r2SCAN+rVV10 run on a shorted capacitor of tetragonal (P4mm) PbTiO3 (001) between Al(001) electrodes, 17 cation planes thick, ending in TiO2, fcc Al strained to fit the film, abrupt single-domain model, at the interface that the polarization points away from (remark: not checked against measurements) finished: surface density of contacts between the film's O and the electrode's Al = 13.3 per nm², shortest O(film)–Al(electrode) distance = 1.85 Å, mean interfacial bond length between film O and electrode Al = 1.85 Å, surface density of contacts between the film's Ti and the electrode's Al = 26.6 per nm², shortest Ti(film)–Al(electrode) distance = 2.99 Å, mean interfacial bond length between film Ti and electrode Al = 2.99 Å